Crystal  Space group  System  Functional  Remark  Result
AuSbTe  C2/c  P substituting for Te, 1 in 12  hybrid DFT (HSE06)  -  theoretical widest gap near the Fermi level 0.565 eV; theoretical gap between filled and empty levels 0.000 eV
Sn4TeS7  No. 156  two-dimensional structure, N = 2 layers  DFT (r2SCAN)  -  theoretical smallest direct gap 0.888 eV
CaAuAs  No. 186  -  DFT (r2SCAN)  doubtful  energy of formation -1.00 eV/atom
AgCuAl4  No. 156  (11-20) facet, thickness t = 7.1 Å  DFT (r2SCAN)  doubtful  work function 4.13 eV
Pb3Hf2TiO9  No. 156  -  hybrid DFT (HSE06)  -  theoretical widest gap near the Fermi level 3.965 eV; theoretical gap between filled and empty levels 3.965 eV
Cd4STe3  No. 31  As-for-Te substitution (As_Te) (site 2 of 2), 8.33% As doping  SOGGA  -  theoretical widest gap near the Fermi level 0.571 eV; theoretical gap between filled and empty levels 0.000 eV
SrCa5O6  No. 12  -  hybrid DFT (HSE06)  -  energy of formation -2.98 eV/atom
cubic inverse perovskite Ca3GeO  -  Si-for-O substitution (Si_O), 1 out of 8  PBEsol+D3  doubtful: the moment doesn't fit the electron count, so bands are partly filled on this k-mesh  theoretical gap between filled and empty levels 0.000 eV
VPd9Sn2  No. 123  In-for-Sn substitution (In_Sn), 1 out of 4  DFT (r2SCAN)  -  substitution energy -0.11 eV
MgCdS2  No. 8  -  GLLB-SC  -  mean electron mass 0.27 m_e
KSnFBr2  No. 11  two-dimensional structure, N = 2 layers  HSE06+D3  -  mean distance to the nearest neighbour 2.560 Å; height between the outermost atoms 14.58 Å; mean spacing of the layers 8.442 Å
BaSr3Mg2S4Br4  Amm2  -  DFT-PBEsol  doubtful  mean electron mass 0.36 m_e
Cs2LiCrI6  P-3m1  neutral I interstitial, 30-atom cell  DFT (r2SCAN)  -  largest shift of a host atom 2.192 Å
In2PSb  No. 38  (110) facet, thickness t = 3.6 Å  DFT (r2SCAN)  -  surface energy 0.30 J/m2
MgAs3P  No. 7  -  r²SCAN+rVV10  doubtful: it includes the strain energy of another functional's geometry  energy of formation -0.30 eV/atom
Sc4Hf5ZrCo4  No. 1  -  WC  doubtful: it includes the strain energy of another functional's geometry  energy of mixing from Sc2Zr3Co2 and Sc2Hf3Co2 in the C2/m structure 1.474 meV/atom